Task: estimate the r²SCAN result for a free-standing 2.31 nm thick (100) film of Ir (Fm-3m) (12 atomic layers).
Answer: relaxed interlayer spacing (layers 1 and 2 from the top) 1.817 Å, relaxed interlayer spacing (layers 2 and 3 from the top) 1.947 Å and relaxed interlayer spacing (layers 3 and 4 from the top) 1.931 Å

Task: estimate the r2SCAN+rVV10 result for a C atom (in CO; bonded to O, and to Ni of the surface) of reacted CO2 (split into O (on Al and Ni) and CO (on Ni)) on bare NiAl(110) (coverage 1.08 per nm²) (remark: other products may be lower).
Answer: bond length C-O 1.15 Å, bond length C-Ni (to the surface) 1.76 Å and height above the adsorbate-free surface's top heavy atom 1.7 Å

Q: What does ωB97X-D3(BJ) give for gaseous YO(OH) (name: hydroxooxoyttrium)?
A: The Hirshfeld charge on the Y atom is 0.99 e, the Hirshfeld charge on the lone O on the central Y is -0.65 e and the Hirshfeld charge on the hydroxo ligand is -0.35 e.

Q: What does PBE0-D3(BJ) give for gaseous GeMe2 (remark: a structure keeps a stray imaginary mode)?
A: The dipole moment is 0.82 D, the HOMO energy is -6.09 eV, the calculated HOMO-LUMO gap is 3.90 eV, the zero-point energy is 184.5 kJ/mol, the standard entropy at 298 K is 311 J/(mol K) and the harmonic wavenumber of the strongest infrared band is 538 cm-1.

Task: estimate the r²SCAN result for a Ga atom (bonded to 4 O; 3.57 Å from the defect) at an O vacancy holding one H (charge -1; as H on metal; the missing O was bonded to 2 Ga and 1 Zn; nearest metals In at 1.8 Å, Zn at 2.1 Å, Ga at 2.7 Å, In at 3.0 Å and Ga at 3.1 Å) in amorphous multicomponent oxide with In, Ga and Zn cations in a mole ratio of 1:1:2 (remark: such values missed their lab check; a learned potential made the glass; it may ionize in a larger cell; metals trap two of the electrons, and in HSE06 such forms are almost never as stable as charge +1).
Answer: quadrupole coupling C_Q of ⁷¹Ga 20.6 MHz and field-gradient asymmetry η 0.34

Task: estimate the PBE0-D3(BJ)//ωB97X-D3(BJ) result for the gas-phase ion-pair formation e⁻ + Al(C5Me5)Me → Al(C5Me5)⁺ + CH3⁻ + e⁻ (remark: not checked against measurements).
Answer: thermochemical threshold energy at 0 K 8.14 eV

Q: What does ωB97M-V//ωB97X-D3(BJ) give for the gas-phase dissociation GeH2(vinyl)⁻ → GeH2 + C2H3⁻ (remark: not checked against measurements)?
A: The dissociation energy at 0 K is 3.37 eV.

Task: estimate the RPBE result for hexagonal Ni$_{3}$Sn (remark: not checked against measurements).
Answer: ballistic conductance per area (across the (0001) plane) 0.807 ×10¹⁵ S/m², ballistic conductance per area (across the (10-10) plane) 0.417 ×10¹⁵ S/m², ballistic conductance per area (across the (11-20) plane) 0.436 ×10¹⁵ S/m², ballistic conductance per area (across the (10-11) plane) 0.648 ×10¹⁵ S/m² and ballistic conductance per area (mean over all planes) 0.565 ×10¹⁵ S/m²

Q: What does HSE06 give for a vacancy of O next to a vacancy of O in β-Ga2O3 (C2/m) (on the O site with 3 Ga neighbours at a mean 1.91 Å and the O site with 3 Ga neighbours at a mean 1.87 Å, net spin 1 μB at charge +3 and 0 μB at charge +2, in a metastable form at charge +3) (remark: one charge is never the lowest (negative U); the pair isn't bound at some charges; such energies were too low in their lab check)?
A: The vertical emission energy if radiative (electron capture at charge +3) is 1.84 eV.

Q: What does harmonic transition-state theory on rev-vdW-DF2 give for decomposition of adsorbed CCCO to adsorbed C2 and adsorbed CO on the Rh(211) surface (remark: this method missed its lab check on barriers)?
A: The log10 of the forward rate constant in s⁻¹ (200 °C) is 8.3, the log10 of the forward rate constant in s⁻¹ (300 °C) is 9.2, the log10 of the forward rate constant in s⁻¹ (400 °C) is 9.8 and the log10 of the backward rate constant in s⁻¹ (300 °C, per site at unit coverages) is 1.6.

Task: estimate the HSE06-D3(BJ)//r2SCAN+rVV10 result for MoCl5 adsorbed on a full inhibitor layer of bis(dimethylamino)dimethylsilane (bound by SiMe2(NMe2)2 + H* → SiC4H12N* + C2H7N; 2.0 per nm²) on amorphous TiO$_{2}$ surface bearing 4.1 OH groups per nm² (1.46 nm² surface unit cell) (remark: not checked against measurements; its electronic state is in doubt; one patch of a glass that a learned potential made; the adsorbed precursor is ionized, so this holds only at about one per cell).
Answer: molecular adsorption energy (negative if bound) -0.88 eV

Task: estimate the r²SCAN result for a Ga atom (bonded to 5 O; to 4 O without the defect; 3.25 Å from the defect) at an O vacancy holding one H (charge -1; as H on metal; the missing O was bonded to 2 In and 2 Zn; nearest metals In at 1.3 Å, In at 1.7 Å, In at 2.8 Å, Zn at 3.8 Å and Ga at 3.8 Å) in amorphous multicomponent oxide with In, Ga and Zn cations in a mole ratio of 3:1:2 (remark: such values missed their lab check; a learned potential made the glass; metals trap two of the electrons, and in HSE06 such forms are almost never as stable as charge +1).
Answer: quadrupole coupling C_Q of ⁷¹Ga -15.5 MHz and field-gradient asymmetry η 0.24

Q: What does PBEsol give for diffusion of the pair of substitutional Al and a vacancy on Ti sites along the Σ5 (310)[001] symmetric tilt grain boundary in rock-salt TiN (remark: not checked against measurements)?
A: The segregation energy from the same defect in bulk TiN (negative if bound) is -0.24 eV.

Q: What does scalar-relativistic CCSD(T) give for a single gas-phase pair of neutral Pt and Bi atoms (lowest-energy state found, zero impact parameter, as a function of c.m. collision energy) (remark: not checked against measurements; lacks spin-orbit coupling, which matters here)?
A: The distance of closest approach (at 1 eV) is 1.978 Å, the distance of closest approach (at 3 eV) is 1.910 Å, the distance of closest approach (at 10 eV) is 1.769 Å, the distance of closest approach (at 30 eV) is 1.576 Å and the distance of closest approach (at 100 eV) is 1.318 Å.

Q: What does HSE06 give for a B vacancy (V$_{B}$) in cubic boron arsenide (total magnetic moment 3 μB for q = 0 and 2 μB for q = -1) (remark: the spin is unsure; such barriers missed their lab check, and real ones can be far lower)?
A: The Marcus capture barrier (electron capture at charge 0) is 1.42 eV and the Marcus capture barrier (hole capture at charge -1) is 0.53 eV.

Q: What does r2SCAN + spin-orbit coupling give for CsAgCl$_{3}$ (I4/mmm) (structure optimized with r2SCAN) (remark: without dispersion, so weakly bound layers or chains may lie too far apart)?
A: The product ρλ of resistivity and mean free path (constant mean free path, along a) is 53.4 ×10⁻¹⁶ Ω m², the product ρλ of resistivity and mean free path (constant mean free path, along c) is 136 ×10⁻¹⁶ Ω m² and the product ρλ of resistivity and mean free path (constant mean free path, from the conductivity's mean over directions) is 67.0 ×10⁻¹⁶ Ω m².

Task: estimate the B2GP-PLYP-D3(BJ)//ωB97X-D3(BJ) result for the gas-phase dissociative electron attachment e⁻ + CoMe(CO)4 → Co(CO)4⁻ + CH3 (remark: not checked against measurements; the double hybrid and the other functionals disagree).
Answer: thermochemical threshold energy at 0 K -3.43 eV

Task: estimate the r2SCAN molecular dynamics result for the recoil ejection of SiH from the surface of H:Si$_{0.5}$Ge$_{0.5}$(100)-2×1 with one terminal H on each of the two atoms of every dimer (SiH launched as a whole along the outward normal, its Si having 3 bonds to surface Ge and lying 1.47 Å below the outermost atom, 1.22 nm² surface cell, T = 0 K) (remark: not checked against measurements).
Answer: outward kinetic energy left to the SiH once it has escaped (estimated after a recoil of 8.318 eV) 0.21 eV, outward kinetic energy left to the SiH once it has escaped (estimated after a recoil of 8.674 eV) 0.85 eV and outward kinetic energy left to the SiH once it has escaped (estimated after a recoil of 9.422 eV) 1.99 eV

Task: estimate the ωB97M-V//ωB97X-D3(BJ) result for the gas-phase dissociation Ni(EtCp)F⁺ → Ni(EtCp)⁺ + F (remark: not checked against measurements; spin-contaminated; a ground state's spin is unsure).
Answer: dissociation energy at 0 K 3.64 eV

Q: What does detailed balance with unit sticking on r2SCAN+rVV10//rev-vdW-DF2 give for AlH2(MeCp) adsorbed on Al/Sc-terminated Al3Sc(111) (remark: the same calculation in rev-vdW-DF2 missed its lab check on binding energies; some starts fell apart, so it may be short-lived)?
A: The log10 of the desorption rate constant in s⁻¹ (200 °C) is -2.2, the log10 of the desorption rate constant in s⁻¹ (300 °C) is 1.3 and the log10 of the desorption rate constant in s⁻¹ (400 °C) is 3.7.

Task: estimate the r2SCAN-D4//ωB97X-D3(BJ) result for the gas-phase dissociative ionization e⁻ + GeH2(OH2) → GeH(OH2)⁺ + H + 2 e⁻ (remark: not checked against measurements).
Answer: thermochemical threshold energy at 0 K 9.53 eV

Q: What does LDA give for zinc blende GaN co-doped with 16.7% Mg and 16.7% Hf on the cation sites (fully relaxed, single Ga$_{32}$Mg$_{8}$Hf$_{8}$N$_{48}$ SQS) (remark: not checked against measurements)?
A: The energy relative to the wurtzite phase is 21.7 meV per formula unit.

Q: What does r²SCAN give for a Ga atom (bonded to 4 O; 3.22 Å from the defect) at interstitial H (charge -1; as H on metal; nearest metals In at 1.7 Å, Ga at 2.3 Å, In at 3.0 Å, Ga at 3.2 Å and Ga at 3.2 Å) in amorphous In-Ga-O with In:Ga = 3:1 (remark: not checked against measurements; a learned potential made the glass; the structure isn't a minimum in HSE06; usually not the lowest form at this charge; includes a lasting rearrangement of the glass; without the cell's charged background, about 0.2 eV higher per unit of positive charge; with the core hole its sign may differ)?
A: The initial-state Ga 1s binding-energy shift (relative to its element's mean in the defect-free film) is 0.29 eV and the initial-state Ga 1s binding-energy shift (relative to the same atom without the defect) is -0.27 eV.

Q: What does LAK on r2SCAN geometries give for an O atom (bonded to 2 In and 1 Zn; 3.77 Å from the defect) at interstitial H (charge -1; as a hydroxyl; nearest metals Zn at 2.3 Å, In at 2.6 Å, In at 2.7 Å, In at 3.0 Å and In at 3.0 Å) in amorphous In-Ga-Zn oxide (In:Ga:Zn = 2:1:1) (remark: such values missed their lab check; a learned potential made the glass; it may ionize in a larger cell; metals trap two of the electrons, and in HSE06 such forms are almost never as stable as charge +1)?
A: The quadrupole coupling C_Q of ¹⁷O is 4.23 MHz.